Computed values

[GGA-PBEsol] La2ScFeO6 in P-1, neutral Li(i) defect, supercell size: 30 atoms (remark: not the ground state): net spin magnetic moment per cell = 14 μB, max. atomic spin moment ms = 3.735 μB
[GGA-PBEsol] In4GaAl3P8 in Pm, neutral V(Al) defect (site 1 of 3), supercell size: 32 atoms (remark: doubtful): net spin magnetic moment per cell = 0.483 μB, max. atomic spin moment ms = 0.068 μB
[PBEsol+D3(BJ)] In3Ga2AlN6 in R3, Pb(Ga) defect (site 1 of 2), site fraction 1/4 (remark: doubtful: the moment doesn't fit the electron count, so bands are partly filled on this k-mesh): net spin magnetic moment per cell = 0.875 μB, max. atomic spin moment ms = 0.146 μB
[GGA-PBEsol] Cs3IrF6 in C2/m, Ba(Cs) defect (6-fold site), site fraction 1/9: net spin magnetic moment per cell = 1 μB, max. atomic spin moment ms = 0.607 μB